Calculated properties

Rb₂SnMg₂Te₄ (space group C2/m)
functional: PBEsol
average volume per atom: 35.1 Å³ per atom

CaSn2Sb (space group P4/mmm), -1.5% biaxial strain in the (001) plane
functional: r²SCAN+D3(BJ)
average volume per atom: 26.1 Å³ per atom

Ag₂HgSiSeTe₃ (space group Cm)
functional: PBEsol+D3(BJ)
average volume per atom: 27.6 Å³ per atom

Mg₂CdZnSe₄ (space group P4̄2m), on the lattice of Mg2CdZnS4
functional: r2SCAN
computed bandgap: 2.79 eV

CsScMnCl₆ (space group P312)
functional: PBEsol
remark: doubtful
conduction-band effective mass: 5.72 m_0

KNaRb₂Se₂ (space group P4mm)
functional: PBEsol
Im(ñ) at 193 nm: 0.950

Sc₃AsS₂Se₄ (space group Cm)
functional: HSE06+D3(BJ)
computed bandgap: 1.34 eV

MgZn₂In₂O₆ (space group R3m)
functional: PBEsol
E_form: -1.69 eV atom⁻¹

Zr₃InN (space group Pm3̄m)
functional: vdW-DF-cx
average volume per atom: 18.1 Å³ per atom

Na3TeF (space group Pm-3m), -1.6% biaxial strain in the (001) plane
functional: MACE-MPA-0 (machine-learned potential)
E(ε) − E(0): 2.759 meV atom⁻¹
mean in-plane stress σ_∥ (positive = tensile): -1.306 GPa

SrMgPt₂Si₂ (space group P3̄m1)
functional: r²SCAN+SOC
E_form: -0.89 eV atom⁻¹

MgZn₄Se₂Te₃ (space group R3m), +1% uniaxial strain along [1-100]
functional: HSE06
average volume per atom: 27.6 Å³ per atom

ordered Sn₀.₅Ge₃.₅C (space group I4̄m2), -1% biaxial strain in the (100) plane
functional: HSE06
average volume per atom: 19.0 Å³ per atom

Cs₄AuCuAs₂ (space group C2/m)
functional: r2SCAN
minimum optical phonon frequency ω_min at the Γ point (imaginary modes negative): 34.07 1/cm

Hf₃Mn₂In (space group Cmmm)
functional: PBEsol
bulk modulus B: 151 GPa

KSrNb₂O₆ (space group P4/mmm)
functional: PBEsol
E_form: -2.81 eV atom⁻¹